Computed values

Calculations on NH2NH on EtCp-precovered Ir(111) (1.9 EtCp/nm²) (in-plane cell area 1.61 nm²) with rev-vdW-DF2 yield a shortest bond from adsorbate N to surface Ir of 2.11 Å, a N-H bond length within the adsorbate of 1.03 Å and a N-N bond length within the adsorbate of 1.45 Å.